## the reaction Al(iPr-amd)(CH3)* → Al(iPr-amd)* + CH3* on Al-terminated Ni2Al3(10-11), iPr-amd: N,N'-diisopropylacetamidinate
rev-vdW-DF2 results
remark: this method missed its lab check; a much lower path may exist
activation barrier from the adsorbed reactant: 1.16 eV

## H2O* → OH* + H* on Ru(0001) with 3.1 Me-amd per nm², 1.59 nm² cell, Me-amd: N,N'-dimethylacetamidinate
r²SCAN+rVV10//rev-vdW-DF2 results
remark: the same calculation in rev-vdW-DF2 missed its lab check on clean surfaces' barriers
activation barrier from the adsorbed reactant: 0.47 eV
reverse activation barrier from the separately adsorbed products: 1.23 eV

## HCHO(ads) → CH2(ads) + O(ads) on Al-terminated NiAl(100)
r²SCAN+rVV10//rev-vdW-DF2 results
remark: the same calculation in rev-vdW-DF2 missed its lab check
activation barrier from the adsorbed reactant: 0.80 eV
energy of the transition state relative to the gas-phase reactant: -2.16 eV

## reaction Ir(C2H4)2(Cp)* → Ir(C2H4)(Cp)* + C2H4* on Ir(111) precovered with 5.6 CO per nm², supercell area of 1.61 nm²
optB88-vdW//rev-vdW-DF2 results
remark: the same calculation in rev-vdW-DF2 missed its lab check on clean surfaces' barriers; DFT didn't follow the whole path
activation barrier from the adsorbed reactant: 1.41 eV
energy of the transition state relative to the gas-phase reactant: 0.28 eV

## surface step SiH3N(CH3)2(ads) → N(CH3)2(ads) + SiH3(ads) on Ni/Si-terminated NiSi(111) with a preadsorbed PF3 coverage of 2.6 nm⁻², supercell area of 1.16 nm²
rev-vdW-DF2 results
remark: this method missed its lab check on clean surfaces' barriers; the layer rearranges into a higher form than its reference, and a lower one may exist; an adsorbed state may be short-lived; the saddle has no imaginary mode on a rigid slab
activation barrier from the adsorbed reactant: 0.27 eV

## reaction Al(MeCp)(CH3)* → Al(MeCp)* + CH3* on Al-terminated D023-ZrAl3(110)
rev-vdW-DF2 results
remark: this method missed its lab check
activation barrier from the adsorbed reactant: 0.10 eV

## reaction ScCp3* → Sc(cyclo[CCHCHCHCH])Cp2* + H* on Al/Sc-terminated Al3Sc(111) precovered with 6.9 CH3 per nm², supercell area of 2.03 nm²
r²SCAN+rVV10//rev-vdW-DF2 results
remark: the same calculation in rev-vdW-DF2 missed its lab check on clean surfaces' barriers; the surface itself rearranges; the layer rearranges into a higher form than its reference, and a lower one may exist
activation barrier from the adsorbed reactant: 1.30 eV
energy of the transition state relative to the gas-phase reactant: 0.67 eV

## reaction MoH2Cp2* → MoH2(cyclo[CCHCHCHCH])(Cp)* + H* on Si-terminated tetragonal MoSi2(112) precovered with 4.8 CH3 per nm², supercell area of 1.65 nm²
RPBE//rev-vdW-DF2 results
remark: the reactant is unbound in this method, so this means little
activation barrier from the adsorbed reactant: 3.32 eV